Computed values

MgTi2V [P4/mmm] by r2SCAN meta-GGA → wavelength (dip in reflectance) 650 nm, reflectance (dip in reflectance) 50 %
nickel germanide (Ni7Ge) [P-6m2] by r2SCAN meta-GGA → permittivity at 633 nm (ε1) -9.8, permittivity at 633 nm (ε2) 23
Zr-Rh-Au compound Zr4Rh3Au [Imm2] by r2SCAN meta-GGA → mean Bader basin volume (Zr) 14.0 Å³, mean Bader basin volume (Rh) 22.9 Å³, mean Bader basin volume (Au) 24.9 Å³
Zr-Ti-V compound ZrTi3V8 [Cm] by r2SCAN meta-GGA → nearest neighbours (V–V) 2.41 Å, nearest neighbours (Ti–V) 2.82 Å, nearest neighbours (Zr–V) 2.91 Å
Sc-Pt-In compound Sc2Pt2In [Immm] by r2SCAN meta-GGA → wavelength (dip in reflectance) 390 nm, reflectance (dip in reflectance) 40 %
Mg-Pd-Ag compound Mg2Pd5Ag [I4/mmm] by r2SCAN meta-GGA → wavelength (dip in reflectance) 710 nm, reflectance (dip in reflectance) 54 %
Br1 H1 O1 Tl2 [P2_1/m] by r²SCAN+rVV10 → formation energy -0.90 eV per atom
Ba-Ca-Sn compound BaCaSn3 [Cmce] by r2SCAN meta-GGA → mean Bader charge (Ba) 1.27 e, mean Bader charge (Ca) 1.35 e, mean Bader charge (Sn) -0.87 e